First-principles data

Cu2NiPbO4 (space group P2/m), on the lattice of Cu2NiSnO4 / PBEsol+SOC / magnetic moment per atom: 0.2 μB per atom